DFT results

With DD-PBE0 on HSE06 geometries, we obtain for Rh on Ga's site in wurtzite GaN (P63mc) (charge +1, spin 1/2, about C1 symmetry, nucleus: Ga with 4 N at 1.93 to 1.99 Å, 3.24 Å from the atom with the most spin) (remark: the isotropic part lacks core polarization) an isotropic hyperfine parameter a(⁶⁹Ga) of 30.2 MHz and an axial hyperfine coupling constant b of ⁶⁹Ga (with A∥ = a + 2b) of 2.05 MHz.